PdPtTe<sub>2</sub> [#6] / PBEsol / density of states within about 0.4 eV of the Fermi level: 0.289 states/eV per atom
Hf<sub>4</sub>Ti<sub>3</sub>IrSi<sub>8</sub> [#6] / r2SCAN / density of states within about 0.4 eV of the Fermi level: 0.415 states/eV per atom
Be5Fe2Al4 [C2/m], Li substituting for Be (site 3 of 3), 1 in 15 / LDA / density of states within about 0.4 eV of the Fermi level: 0.389 states/eV per atom
Hf<sub>2</sub>ZrVTiN<sub>5</sub> [#44] / PBEsol / density of states within about 0.4 eV of the Fermi level: 0.453 states/eV per atom / spin polarisation near the Fermi level: 16.09 % / largest spin moment on one atom: 0.910 μB / energy of mixing from Hf2Zr2TiN5 and Hf2V2TiN5 in the Immm structure: 5.608 meV/atom
TaW<sub>2</sub>N<sub>3</sub> [#187] / r2SCAN / density of states within about 0.4 eV of the Fermi level: 0.435 states/eV per atom
NbWMo<sub>2</sub>S<sub>8</sub> [#25], P<sub>S</sub> (site 4 of 4), 1 in 16 / PBE+D3(BJ) / density of states within about 0.4 eV of the Fermi level: 0.290 states/eV per atom
ordered Zr<sub>0.75</sub>Ti<sub>0.25</sub>GeSi [#21] / r²SCAN+rVV10+SOC / density of states within about 0.4 eV of the Fermi level: 0.323 states/eV per atom
Ta<sub>2</sub>NbC<sub>3</sub> [#164], N<sub>C</sub> (next to 3 Nb and 3 Ta), 1 in 12 / r2SCAN (remark: doubtful: the k-mesh, or the interpolation on it, may be too coarse) / density of states within about 0.4 eV of the Fermi level: 0.295 states/eV per atom
Na<sub>3</sub>Au<sub>3</sub>Sb<sub>2</sub> [#166] / PBE / density of states within about 0.4 eV of the Fermi level: 0.104 states/eV per atom
NbMoS2Se2 [P-6m2] / optB88-vdW / density of states within about 0.4 eV of the Fermi level: 0.489 states/eV per atom
Ce<sub>2</sub>LaO<sub>3</sub> [#164], v<sub>O</sub><sup>0</sup> (next to 6 Ce), 24-atom cell / r²SCAN+D3(BJ)-ATM (remark: doubtful) / density of states within about 0.4 eV of the Fermi level: 1.107 states/eV per atom
Ag<sub>3</sub>Cu<sub>3</sub>Sn<sub>2</sub> [#25], v<sub>Ag</sub><sup>0</sup> (site 2 of 2), under -0.75% of biaxial strain in the (100) plane (on the ordered crystal's own axes), 32-atom cell / LDA / density of states within about 0.4 eV of the Fermi level: 0.266 states/eV per atom
copper dibromide (CuBr<sub>2</sub>) [#12], Al<sub>Cu</sub>, under -0.8% of biaxial strain in the (001) plane, 25% Al / LDA (remark: doubtful: the average over energy may be far from the value at the Fermi level itself, and can even change the other way) / density of states within about 0.4 eV of the Fermi level: 0.521 states/eV per atom
HfTa<sub>2</sub>Nb<sub>2</sub>C<sub>5</sub> [#8], B<sub>C</sub> (next to 3 Nb and 3 Ta), 1 in 15 / revPBE / density of states within about 0.4 eV of the Fermi level: 0.299 states/eV per atom
Pt<sub>5</sub>SbSi [#123], Ir<sub>Pt</sub> (11-fold site), 20% Ir / PBE / density of states within about 0.4 eV of the Fermi level: 0.277 states/eV per atom
manganese monoantimonide (MnSb) [#194], (11-20) surface plane, 4.0 Å film / PBEsol / density of states within about 0.4 eV of the Fermi level: 0.715 states/eV per atom / spin polarisation near the Fermi level: -27.52 % / largest spin moment on one atom: 3.010 μB